orthorhombic LiSr2InSb2 (space group Pmn21) was studied in DFT (PBEsol), where its calculated bandgap energy equals 0.00 eV.

trigonal PtSTe (space group P3m1) was studied in DFT-LDA, where its mean density of states in a window of roughly ±0.2 eV centred on E_F equals 0.416 states/eV per atom.

orthorhombic Pb2ZrSnO6 (space group Amm2) was studied in AM05 (remark: doubtful: it includes the strain energy of another functional's geometry), where its relative energy E_rel (reference: Imm2 ordering) equals 15.78 meV atom⁻¹.

orthorhombic SnGeO2S2 (space group Cmmm) (under 12 GPa pressure) was studied in MACE-MPA-0 (machine-learned potential), where its atomic volume equals 14.4 Å³ per atom.

Within DFT (PBEsol), a two-dimensional (2D) nanosheet of BiSbSe2Te (biaxially strained in plane by +2%) is found to have a calculated smallest valence-to-conduction band gap at the same k-point of 1.092 eV.

Within MS2, rhombohedral GeSi5C5Sn (space group R3) is found to have an atomic volume of 12.6 Å³ per atom.

Within HSE06 hybrid DFT, trigonal Al2NP (space group P3m1) is found to have a calculated smallest valence-to-conduction band gap at the same k-point of 0.198 eV.

trigonal ZrSiC2 (space group P3m1) was studied in r²SCAN+D3(BJ)-ATM, where its reciprocal of the direction-averaged inverse hole effective mass equals 1.179 m₀.

Within WC, rhombohedral MoIr (space group R-3m) (remark: doubtful: it includes the strain energy of another functional's geometry) is found to have a relative energy vs. the P-3m1 polymorph of -225.9 meV atom⁻¹.

monoclinic ordered W0.5Mo0.5Te2 (space group Cm) (under 2 GPa pressure) was studied in PBE+D3(BJ), where its longest center-to-vertex distance in the Te coordination polyhedron equals 2.715 Å and its ΔV/V equals -3.730 %.

tetragonal HgPbSe2 (space group P4/mmm) was studied in PET-MAD-S 1.6 (machine-learned potential), where its atomic volume equals 26.8 Å³ per atom.

monoclinic ordered Ga0.8Al0.2As (space group Cm) (uniaxially strained by -1% along [010]) was studied in DFT (PBE), where its reciprocal of the direction-averaged inverse hole effective mass equals 0.077 m₀, its energy difference ΔE with respect to the unstrained lattice equals 0.755 meV atom⁻¹ and its uniaxial stress (tension positive) equals -1.037 GPa.

Within DFT (PBEsol), rhombohedral ZrNbC2 (space group R-3m) is found to have a mean density of states in a window of roughly ±0.2 eV centred on E_F of 0.316 states/eV per atom and a mean carrier speed at the Fermi energy of 6.302 10⁵ m/s.

A two-dimensional (2D) nanosheet of InNbS3 was studied in DFT-LDA (remark: doubtful), where its mean density of states in a window of roughly ±0.2 eV centred on E_F equals 0.366 states/eV per atom.

rhombohedral LaSr4 (space group R-3m) was studied in DFT (PBEsol), where its calculated bandgap energy equals 0.00 eV.

Within PET-OMat-S (machine-learned potential), tetragonal MoSiC2 (space group P-4m2) is found to have an atomic volume of 11.7 Å³ per atom.